Calculated properties

## KZn2BS3Cl2 [R32]
DFT (LDA) results
remark: doubtful
hole mass (harmonic mean over directions): 0.948 m_e